First-principles data

We ran r2SCAN on Ni2RuBe2 (I4/mmm) and found that its transport spin polarisation Pt (negative for minority spin) is 2 %, its ħω_p (minimum over directions) is 4.47 eV, its largest plasma energy ħω_p along any direction is 6.99 eV, its electron mean free path–resistivity product λρ_0 is 6.2 10⁻¹⁶ Ω m², its minimum ρλ over the transport axes is 4.8 10⁻¹⁶ Ω m² and its ρλ along the worst axis is 14.3 10⁻¹⁶ Ω m².